| compound | symmetry | system | theory | remark | result |
|---|---|---|---|---|---|
| bare Rh(111) | - | C atom (in C2H6Al; bonded to 3 H and Al) of reacted AlHMe2 (split into C2H6Al (on Rh) and H (on Rh)), coverage 1.01 per nm² | PBEsol ΔSCF on r2SCAN+rVV10 geometries | not checked against measurements; other products may be lower | core-level C 1s binding-energy shift (relative to C bonded to 3 H and Al in gaseous AlHMe2, after adding the adsorbate-free surface's work function) -1.13 eV |
| rutile SnO2 | P42/mnm, No. 136 | vacancy–indium defect pair (Va_O–In_Sn), charge +1, atom: O with 2 Sn at 1.99 to 2.12 Å and 1 In at 2.09 Å, 2.1 Å from the defect | r2SCAN | - | Bader charge of O (ground state) -1.25 e; change in the Bader charge of O (from the perfect crystal) 0.04 e |
| ferroelectric orthorhombic HfO2 | - | vacant oxygen site, charge +1, spin 1/2, on the O site with 3 Hf at a mean 2.10 Å, about C1 symmetry, nucleus: O with 3 Hf at 2.05 to 2.14 Å, 3.24 Å from the atom with the most spin, mean of 2 alike | r2SCAN on HSE06 geometries | the electron may be partly the host's own | quadrupole coupling eQVzz/h of ¹⁷O 1.09 MHz; net spin on the atom (in its Voronoi cell) 0.048 electrons |
| wurtzite GaN | P63mc | vacancy of Ga next to interstitial F, charge +1, spin 3/2, about C3v symmetry, nucleus: N with 4 Ga at 1.94 to 1.96 Å, 2.95 Å from the atom with the most spin, mean of 6 alike | HSE06 | a state with opposed spins is lower; the ground state is unsure | isotropic ¹⁴N hyperfine coupling a 1.59 MHz; axial ¹⁴N hyperfine coupling b (A∥ = a + 2b) 0.69 MHz; quadrupole coupling eQVzz/h of ¹⁴N 0.08 MHz; net spin on the atom (in its Voronoi cell) 0.035 electrons; net s spin on the atom (in its PAW sphere) 0.002 electrons; net p spin on the atom (in its PAW sphere) 0.026 electrons |
| MnP-type IrSi | - | - | TASK | not checked against measurements; the lattice has imaginary phonons at 295 K in one or more functionals | ballistic conductance per area (across the (001) plane) 0.318 ×10¹⁵ S/m²; ballistic conductance per area (across the (100) plane) 0.192 ×10¹⁵ S/m²; ballistic conductance per area (across the (010) plane) 0.701 ×10¹⁵ S/m²; ballistic conductance per area (across the (110) plane) 0.612 ×10¹⁵ S/m²; ballistic conductance per area (across the (101) plane) 0.245 ×10¹⁵ S/m²; ballistic conductance per area (across the (011) plane) 0.649 ×10¹⁵ S/m² |
| the gas-phase ion-pair formation e⁻ + Cu(acac)(SMe2) → Cu(acac)⁻ + Me2S⁺ + e⁻ | - | acac: acetylacetonato | B2GP-PLYP-D3(BJ)//ωB97X-D3(BJ) | not checked against measurements | thermochemical threshold energy at 0 K 9.64 eV |
| amorphous WO3 with 4.1 OH per nm² (a model of tungsten's native oxide) | - | reaction O-H* + MoO2Cl2 → O-MoO2Cl* + HCl at a full inhibitor layer of (dimethylamino)trimethylsilane (bound by SiMe3(NMe2) + H* → SiC3H9* + C2H7N; 2.7 per nm²), 1.46 nm² cell | HSE06-D3(BJ)//r2SCAN+rVV10 | not checked against measurements; one patch of a glass that a learned potential made | reaction energy (from the separated reactants to the separated products) 1.46 eV |
| Ni adatom on Ni-terminated δ-Ni2Si(100) | - | bulk-terminated, minimum-surface-energy termination | r2SCAN | not checked against measurements; a lower path may exist | Vineyard attempt frequency (across [010]) 15 THz; magnitude of the saddle's imaginary frequency (across [010]) 3.1 THz |